Simulation summary

When the Hᵢ defect in ZrTi₂N₃ (space group C2/m) is calculated with r2SCAN, the binding energy Eb of one inserted H atom is -1.88 eV, the ΔV on adding one H atom is 3.0 Å³ and the ΔM_tot of the cell on adding one H atom is 0.00 Bohr magnetons. We ran r2SCAN on Ti₃VO₆ (space group R3) and found that its net magnetization is 0.1 Bohr magnetons per atom. We ran r2SCAN on the (110) surface of SnGe7 (space group P-43m) and found that its surface energy is 1.1 J/m². We ran r2SCAN+D4 on Li₆Ir₇Te₁₄ (space group P-3m1) and found that its energy of exfoliation is 40.8 meV/Å^2 and its non-dispersion part of the exfoliation energy is 21.4 meV/Å^2.